DFT results

crystal & functional & remark & nearest-neighbor Co distance at the lowest-energy site [Å] & height above the topmost atom of the clean surface at the most stable adsorption site [Å] & Bader charge at the most stable site [e] & magnitude of the Hirshfeld atomic spin population N↑ − N↓ of the adatom at the minimum-energy site [μ_B] \\
\hline
single adatom of Mo on Co(0001) with one quarter of its top-layer sites taken by Cu & RPBE & functionals disagree on its spin; the added element's arrangement is assumed & 2.23 & 1.45 & 0.37 & 0.97 \\